Calculated properties

- RbMgCrF6 [P312], (11-20) surface, 7.8 Å film: r2SCAN+rVV10 conduction band minimum below the vacuum level 4.26 eV
- Pb4O2SBr2 [C2/m], (010) slab, 8.1 Å film: r2SCAN+rVV10 conduction band minimum below the vacuum level 2.94 eV
- CuSe2Cl [P21/c], freestanding sheet, 5 layers: HSE06+D3(BJ) conduction band minimum below the vacuum level 4.82 eV
- BaV2CoO8 [P-3], (10-10) slab, 4.5 Å film: DFT-PBEsol conduction band minimum below the vacuum level 6.81 eV
- CrBr2 [P42/mnm], (001) slab, 7.5 Å film: PBEsol+U conduction band minimum below the vacuum level 5.43 eV
- Cs2ScCoBr6 [P-3m1], (10-10) slab, 13.1 Å film: DFT (LDA) conduction band minimum below the vacuum level 2.62 eV
- Ba2CdAsBi [Cmc21], (110) slab, 13.7 Å film: HISS conduction band minimum below the vacuum level 1.92 eV
- double perovskite Ca2FeReO6, (010) slab, 11.1 Å film: DFT (LDA) (remark: doubtful) conduction band minimum below the vacuum level 4.35 eV
- Ca2ScOsO6 [P21/c], (010) slab, 11.2 Å film: HISS (remark: not the ground state) conduction band minimum below the vacuum level 3.55 eV
- BeCd4SSe4 [R3m], (11-20) slab, 4.1 Å film: r2SCAN+D3(BJ) conduction band minimum below the vacuum level 3.61 eV
- Cd5S2Se3 [C2], (100) surface, 14.2 Å film: DFT-r2SCAN conduction band minimum below the vacuum level 4.87 eV
- GaBNP [C2/m], freestanding sheet, 3 layers: r2SCAN+D3(BJ)-ATM conduction band minimum below the vacuum level 3.95 eV
- ordered Cs0.2Rb0.8Br [I4/mmm], (110) slab, 10.4 Å film: vdW-DF-C09 conduction band minimum below the vacuum level 1.11 eV
- Bi2Sb4S4Te5 [Cm], freestanding sheet, 1 layer: r2SCAN+rVV10 conduction band minimum below the vacuum level 4.59 eV
- Sn2PtS6 [C2/m], freestanding sheet, 2 layers: r2SCAN+rVV10 conduction band minimum below the vacuum level 4.91 eV
- LiSnS2 [R-3m], (10-10) surface, 4.3 Å film: DFT (LDA) (remark: doubtful: a label or description may not fit the structure that was computed) conduction band minimum below the vacuum level 4.93 eV
- At [Cmce], freestanding sheet, 3 layers: HSE06+D3 conduction band minimum below the vacuum level 4.68 eV
- BeZn3SeTe3 [Cm], (010) slab, 10.3 Å film: vdW-DF3-opt1 conduction band minimum below the vacuum level 3.75 eV
- ordered LaP0.8As0.2 [Immm], (100) slab, 8.5 Å film: DFT-r2SCAN conduction band minimum below the vacuum level 3.01 eV
- Ga5NP3As [R3m], (11-20) slab, 7.5 Å film: HISS conduction band minimum below the vacuum level 3.70 eV
- Cs3BAs2 [C2/c], (110) slab, 20.2 Å film: EV93 conduction band minimum below the vacuum level 1.44 eV
- Cd2ZnSe3 [P3m1], (11-20) surface, 6.3 Å film: DFT-r2SCAN conduction band minimum below the vacuum level 3.90 eV
- K2PdS2 [Cmc21], (010) slab, 11.5 Å film: DFT-r2SCAN conduction band minimum below the vacuum level 2.76 eV
- MgZn3SeTe3 [Cm], (010) surface, 8.5 Å film: DFT-r2SCAN conduction band minimum below the vacuum level 3.24 eV